Within r²SCAN+U, Li3NiCoMnO6 [C2, No. 5] is found to have a m_h* along [101] of 2.7 m0, a hole effective mass along the b axis of 2.8 m0 and a hole mass 2° off [10−1] of 24 m0. Nb2ZnIn [P4/mmm] was studied in r2SCAN, where its Nb 4d PDOS at E_F (states/eV/Nb atom) equals 0.61, its Zn 3d PDOS at E_F (states/eV/Zn atom) equals 0.014, its In 5s PDOS at E_F (states/eV/In atom) equals 0.021 and its In 5p PDOS at E_F (states/eV/In atom) equals 0.098. K2ZnSiO4 [Pca21] was studied in HSE06, where its calculated bandgap equals 5.47 eV. ordered Cs2Te0.5Se0.5 [P4/mmm, No. 123] was studied in r²SCAN + spin-orbit coupling, where its spin splitting of the valence band equals 0.00 meV, its valence-band spin-splitting coefficient α equals 0.00 eV Å, its spin splitting of the conduction band equals 0.00 meV and its k-linear conduction-band spin-splitting coefficient equals 0.00 eV Å. Ba2Au4SnSb3 [P-4m2, No. 115] was studied in r²SCAN+rVV10, where its shortest Au–Sb bond length equals 2.71 Å, its shortest Au–Sn bond length equals 2.82 Å and its shortest Ba–Au bond length equals 3.59 Å. ordered TlI0.5Br1.5 [Ibam, No. 72] was studied in r²SCAN+rVV10, where its electron occupation of the 6s subshell per thallium atom equals 2.0, its mean energy of the filled thallium 6s states measured from the valence band edge equals -3.57 eV, its electron occupation of the 6p subshell per thallium atom equals 0.8, its electron occupation of the 5p subshell per iodine atom equals 4.8, its mean energy of the filled iodine 5p states measured from the valence band edge equals -2.17 eV and its electron occupation of the 4p subshell per bromine atom equals 5.3. Ag3Br2Cl4 [C2/m, No. 12] was studied in HSE06, where its calculated smallest valence-to-conduction band separation at the same k-point equals 1.43 eV. Cd(C4H3N2Cl)2(SCN)2 [P-1, No. 2] was studied in r²SCAN+rVV10, where its electric field gradient V_zz at Cd equals -5.62 ×10²¹ V/m², its η of the EFG at Cd equals 0.87, its electric field gradient V_zz at S equals 20.8 ×10²¹ V/m², its η of the EFG at S equals 0.23, its S NQCC (absolute value) equals 34.9 MHz and its highest ν_NQR(S) equals 17.6 MHz. Within r2SCAN, La2Ir3PtSn4 [P-4m2, No. 115] is found to have a La 5d PDOS at E_F (states/eV/La atom) of 0.64, a La 4f PDOS at E_F (states/eV/La atom) of 0.070, an Ir 5d PDOS at E_F (states/eV/Ir atom) of 0.57, a Pt 5d PDOS at E_F (states/eV/Pt atom) of 0.47, a Sn 5s PDOS at E_F (states/eV/Sn atom) of 0.032 and a Sn 5p PDOS at E_F (states/eV/Sn atom) of 0.34. Within r2SCAN, NaGe2N3 [Cmc21, No. 36] is found to have a hole effective mass along a of 1.7 m0, a m_h* along c of 1.8 m0 and a hole effective mass along the b axis of 6.0 m0. KNa2BiBr6 [R3, No. 146] was studied in r²SCAN + spin-orbit coupling, where its spin splitting of the valence band equals 98 meV and its spin splitting of the conduction band equals 71 meV. Cu2ZnGa [Fm-3m, No. 225] was studied in r2SCAN, where its R at λ = 450 nm equals 66 %, its R at λ = 550 nm equals 65 %, its R at λ = 633 nm equals 62 % and its R at λ = 650 nm equals 61 %. In2(N2H6)F8·2H2O [P-1] was studied in r²SCAN+rVV10 shifted to the HSE06 gap, where its n(589 nm) at 37° from the b axis equals 1.47, its refractive index at 589 nm in a direction 40° from the a axis equals 1.49 and its n (λ = 589 nm, E at 57° to c) equals 1.50. Within r2SCAN, SrGaF6 [Fm-3m] is found to have a net spin moment of 0.12 Bohr magnetons per atom. Within r²SCAN+rVV10, Pb2IrBr8 [P-1, No. 2] is found to have a hole effective mass m_h* at 17° from [010] of 2.1 m0, a hole effective mass at 12° from the a axis of 4.4 m0 and a hole effective mass at 21° from the normal to the ab plane of 6.3 m0. Within r2SCAN, Ni5RhIn3Sn3 [Pmm2, No. 25] is found to have a position of the reflectivity dip of 420 nm and a reflectivity at the dip of 37 %. Within r²SCAN+U, Na3CeI4Br2 [C2, No. 5] is found to have a Ce spin moment magnitude (with SOC) of 1.01 μ_B and a total m_s (with SOC) of 0.99 μB per formula unit. Zr6Co5Ir [Cmmm] was studied in r2SCAN, where its density of states at the Fermi level with spin-orbit coupling equals 0.54 per eV per atom and its E_coh with spin-orbit coupling equals 5.69 eV/atom. Within r2SCAN, Sc4NiRh2Zn [R-3m, No. 166] is found to have an avg. Bader vol. (Sc) of 10.8 Å³, an avg. Bader vol. (Ni) of 19.7 Å³, an avg. Bader vol. (Rh) of 26.1 Å³ and an avg. Bader vol. (Zn) of 19.6 Å³. KBC4O8 [Cmcm, No. 63] was studied in r2SCAN, where its shortest C–O bond length equals 1.20 Å, its shortest B–O bond length equals 1.47 Å and its shortest K–O bond length equals 2.75 Å. GdPdPtIn [P63mc, No. 186] was studied in r2SCAN, where its density of states at the Fermi level with spin-orbit coupling equals 0.54 per eV per atom. GdLu7O12 [I212121, No. 24] was studied in r2SCAN, where its volume magnetization μ_0M equals 0.29 T. BaAuZn [C2/m] was studied in r2SCAN, where its bandwidth of hyperbolic dispersion equals 0.00 eV and its absorptive part ε_2 of the interband dielectric function averaged from 800 to 2500 nm equals 35. Ti5Bi4 [I4/m, No. 87] was studied in r2SCAN, where its density of states at the Fermi level with spin-orbit coupling equals 0.58 per eV per atom.